DFT results

CaCoF5 (C2/c, no. 15) by r²SCAN+U => shear modulus 32 GPa, Young's modulus 84 GPa
CdAl4Sb4S (I-4) by r²SCAN+rVV10 => shear modulus 28 GPa, Young's modulus 72 GPa
CaAlO(BO3) (Ccc2) by DFT-r2SCAN => shear modulus 30 GPa, Young's modulus 81 GPa
MgSeO3 (Pnma) by r²SCAN+rVV10 => shear modulus 65 GPa, Young's modulus 160 GPa
Li4WO5 (I4, no. 79) by DFT-r2SCAN => shear modulus 63 GPa, Young's modulus 148 GPa
beta-boron oxide (Cmc2_1, no. 36) by DFT-r2SCAN => shear modulus 171 GPa, Young's modulus 386 GPa; vs observed: B2O3 (amorphous): Young's modulus 17 GPa; B2O3 (amorphous, glass): shear modulus 6.7 GPa (ultrasonic)
ZnMnS2 (P3m1) by DFT-r2SCAN => shear modulus 25 GPa, Young's modulus 67 GPa
MnFe3Si8 (P4/mmm, no. 123) by DFT-r2SCAN => shear modulus 125 GPa, Young's modulus 309 GPa
CdSnGeAsP (P1, no. 1) by DFT-r2SCAN => shear modulus 31 GPa, Young's modulus 78.4 GPa
Ba2SrO3 (P-3m1, no. 164) by r²SCAN+rVV10 => shear modulus 44 GPa, Young's modulus 111 GPa
Y3Ni3Ga8 (Cm) by DFT-r2SCAN => shear modulus 51 GPa, Young's modulus 131 GPa
SrPdSb (Pnma) by DFT-PBEsol => shear modulus 35 GPa, Young's modulus 90 GPa
Sr5Pt4 (Pnma, no. 62) by DFT-r2SCAN => shear modulus 21 GPa, Young's modulus 54 GPa
ZrV3O9 (P2_1, no. 4) by r²SCAN+U => shear modulus 42 GPa, Young's modulus 104 GPa
Ca2ZnN2 (I4/mmm, no. 139) by DFT-r2SCAN => shear modulus 49 GPa, Young's modulus 124 GPa
ordered Mg0.125Zn0.875O (Cm, no. 8) by DFT-r2SCAN => shear modulus 43 GPa, Young's modulus 117 GPa
ScCu2Si2 (I4/mmm) by DFT-r2SCAN => shear modulus 75 GPa, Young's modulus 189 GPa
YCr(BO3)2 (R-3, no. 148) by DFT-r2SCAN => shear modulus 78 GPa, Young's modulus 204 GPa
YCu2P2 (P-3m1, no. 164) by DFT-r2SCAN => shear modulus 47 GPa, Young's modulus 123 GPa
Mg3MnO4 (I4/mmm, no. 139) by r²SCAN+U => shear modulus 111 GPa, Young's modulus 271 GPa
Zr2Mn12GaSn11 (P-6m2) by DFT-r2SCAN => shear modulus 56 GPa, Young's modulus 134 GPa
Mg2InPN4 (Pmn2_1, no. 31) by DFT-r2SCAN => shear modulus 84 GPa, Young's modulus 213 GPa
Sc3RhC4 (C2/m, no. 12) by DFT-r2SCAN => shear modulus 126 GPa, Young's modulus 309 GPa
Ta6AlSb (Pm-3, no. 200) by DFT-PBEsol => shear modulus 50 GPa, Young's modulus 137 GPa
PrUN2 (R-3m) by DFT-r2SCAN => shear modulus 89 GPa, Young's modulus 226 GPa
D03 FeCo3 by DFT-r2SCAN => shear modulus 104 GPa, Young's modulus 267 GPa
orthorhombic zinc tin nitride (Pna2_1, no. 33) by r²SCAN+rVV10 => shear modulus 69 GPa, Young's modulus 181 GPa
LiCuO (I4/mmm, no. 139) by DFT-r2SCAN => shear modulus 36 GPa, Young's modulus 93 GPa
Ag4CdGe2S7 (Cc) by DFT-r2SCAN => shear modulus 15 GPa, Young's modulus 41 GPa
Zr4Cr4Si7 (I4/mmm, no. 139), ISPIN = 1 by DFT-r2SCAN => shear modulus 116 GPa, Young's modulus 287 GPa
Bi2FeGaO6 (P1, no. 1) by DFT-r2SCAN => shear modulus 46 GPa, Young's modulus 115 GPa
LaBi3Ni4O12 (P1) by DFT-r2SCAN => shear modulus 73 GPa, Young's modulus 190 GPa